Computed values

Crystal	Symmetry	System	Method	Result
NdNi2Ge2	I4/mmm	(103) surface, slab: large	the study of adsorption in BEEF-vdW (on RPBE's structures)	standard deviation of the hydrogen adsorption energy over the BEEF-vdW ensemble 0.07 eV; standard deviation of the sulfur adsorption energy over the BEEF-vdW ensemble 0.15 eV; Bayesian error estimate (BEEF-vdW) for the difference in hydrogen and sulfur adsorption energies 0.15 eV
orthorhombic Be2ZnZr2 (001) surface	Cmmm	slab: large	the study of adsorption in BEEF-vdW (on RPBE's structures)	standard deviation of the hydrogen adsorption energy over the BEEF-vdW ensemble 0.09 eV
tetragonal AgLu2Ni (001) surface	P4/mmm	-	the study of adsorption in BEEF-vdW (on RPBE's structures)	standard deviation of the hydrogen adsorption energy over the BEEF-vdW ensemble 0.07 eV; standard deviation of the sulfur adsorption energy over the BEEF-vdW ensemble 0.13 eV; Bayesian error estimate (BEEF-vdW) for the difference in hydrogen and sulfur adsorption energies 0.12 eV
orthorhombic N3Ti2Zr (010) surface	Immm	-	the study of adsorption in BEEF-vdW (on RPBE's structures)	standard deviation of the hydrogen adsorption energy over the BEEF-vdW ensemble 0.17 eV
orthorhombic IrNb (100) surface	Pmma	-	the study of adsorption in BEEF-vdW (on RPBE's structures)	standard deviation of the hydrogen adsorption energy over the BEEF-vdW ensemble 0.10 eV
Zr5B6	Cmmm	(010) surface	the study of adsorption in BEEF-vdW (on RPBE's structures)	standard deviation of the hydrogen adsorption energy over the BEEF-vdW ensemble 0.10 eV; σ(E_ads) of OH from the BEEF-vdW ensemble 0.23 eV; BEEF-vdW ensemble uncertainty in the adsorption energy difference between H and OH 0.15 eV
tetragonal AlCr4 (121) surface	I4/m	-	the study of adsorption in BEEF-vdW (on RPBE's structures)	standard deviation of the hydrogen adsorption energy over the BEEF-vdW ensemble 0.14 eV; standard deviation of the nitrogen adsorption energy over the BEEF-vdW ensemble 0.39 eV; Bayesian error estimate (BEEF-vdW) for the difference in hydrogen and nitrogen adsorption energies 0.27 eV
tetragonal CO4Ti8 (100) surface	P-4m2	-	the study of adsorption in BEEF-vdW (on RPBE's structures)	standard deviation of the hydrogen adsorption energy over the BEEF-vdW ensemble 0.12 eV
tetragonal BW2 (001) surface	I4/mcm	-	the study of adsorption in BEEF-vdW (on RPBE's structures)	standard deviation of the hydrogen adsorption energy over the BEEF-vdW ensemble 0.06 eV
cubic Ga2NTa3 (110) surface	P4132	-	the study of adsorption in BEEF-vdW (on RPBE's structures)	standard deviation of the hydrogen adsorption energy over the BEEF-vdW ensemble 0.09 eV
tetragonal Ge2Ni2Sr (103) surface	I4/mmm	-	the study of adsorption in BEEF-vdW (on RPBE's structures)	standard deviation of the hydrogen adsorption energy over the BEEF-vdW ensemble 0.10 eV; standard deviation of the sulfur adsorption energy over the BEEF-vdW ensemble 0.15 eV; Bayesian error estimate (BEEF-vdW) for the difference in hydrogen and sulfur adsorption energies 0.14 eV
triclinic CuWO4	P-1	(001) surface	the study of adsorption in BEEF-vdW (on RPBE's structures)	standard deviation of the hydrogen adsorption energy over the BEEF-vdW ensemble 0.21 eV; standard deviation of the chlorine adsorption energy over the BEEF-vdW ensemble 0.21 eV; Bayesian error estimate (BEEF-vdW) for the difference in hydrogen and chlorine adsorption energies 0.38 eV
tetragonal AuSc2Zn (100) surface	P4/mmm	-	the study of adsorption in BEEF-vdW (on RPBE's structures)	standard deviation of the hydrogen adsorption energy over the BEEF-vdW ensemble 0.08 eV; σ(E_ads) of CO from the BEEF-vdW ensemble 0.26 eV; BEEF-vdW ensemble uncertainty in the adsorption energy difference between H and CO 0.20 eV
Ta2Cr2C3	R-3m	(10-17) surface, slab: large	the study of adsorption in BEEF-vdW (on RPBE's structures)	standard deviation of the hydrogen adsorption energy over the BEEF-vdW ensemble 0.16 eV
WReB	Fmmm	(131) surface	the study of adsorption in BEEF-vdW (on RPBE's structures)	standard deviation of the hydrogen adsorption energy over the BEEF-vdW ensemble 0.07 eV; σ(E_ads) of CO from the BEEF-vdW ensemble 0.15 eV; BEEF-vdW ensemble uncertainty in the adsorption energy difference between H and CO 0.09 eV
orthorhombic C2OZr6 (011) surface	Pnnm	-	the study of adsorption in BEEF-vdW (on RPBE's structures)	standard deviation of the hydrogen adsorption energy over the BEEF-vdW ensemble 0.13 eV
CGaMn2 MAX phase (10-10) surface	P63/mmc	-	the study of adsorption in BEEF-vdW (on RPBE's structures)	standard deviation of the hydrogen adsorption energy over the BEEF-vdW ensemble 0.06 eV